First-principles data

GFN1-xTB (tight binding) gives PbGe9 [I-4m2] (+0.5% biaxial strain in the (100) plane) a V/N of 25.9 Å^3/atom.

r2SCAN+SOC gives AgAl$_{4}$ [R$\bar{3}$m, rhombohedral] (ε_[1$\bar{1}$00] = -2.4%, uniaxial) a calculated bandgap energy of 0.00 eV.

LDA gives TiPt$_{2}$Al$_{5}$ [P2/m, monoclinic] a calculated bandgap energy of 0.00 eV.

r2SCAN+rVV10 gives Sn$_{3}$Br$_{4}$I$_{2}$ [P$\bar{3}$m1, trigonal] (-2% biaxial strain parallel to (0001)) a V/N of 35.6 Å^3/atom.

PBEsol+DMFT gives MoFe$_{3}$ [Pmmn, orthorhombic] a largest long-lived d-shell local moment in the paramagnetic state of 0.431 Bohr magnetons, a maximum instantaneous local moment of a d shell of 1.857 Bohr magnetons and a quasiparticle mass enhancement 1/Z of 1.537.

GGA-PBEsol gives Ti$_{6}$MnCo [I4/mmm, tetragonal] (P = 1.5 GPa) an average DOS within approximately ±0.2 eV of the Fermi level of 1.168 states/eV per atom.

GGA-PBEsol predicts that Sc$_{2}$GeTe [P3m1, trigonal] has an enthalpy of formation of -0.97 eV atom⁻¹.

r²SCAN predicts that TiNi$_{4}$Au [F$\bar{4}$3m, cubic] (P = 2.5 GPa) has an average DOS within approximately ±0.2 eV of the Fermi level of 0.608 states/eV per atom.

evGW0@r2SCAN gives PdSiSe3 [C2/m] (-2% uniaxial strain along [100]) a calculated direct band gap of 2.379 eV.

HSE gives YFe$_{2}$C$_{2}$ [I4/mmm, tetragonal] a V/N of 11.1 Å^3/atom.

HSE06+D3 predicts that C$_{8}$H$_{8}$N$_{2}$S$_{2}$ [C2/c, monoclinic] (P = 3 GPa) (remark: doubtful) has an orientationally averaged effective hole mass (harmonic average) of 1.650 m_e.

DD-r2SCANH predicts that Ba$_{2}$MgB$_{2}$O$_{6}$ [R$\bar{3}$m, rhombohedral] has a calculated bandgap energy of 8.14 eV.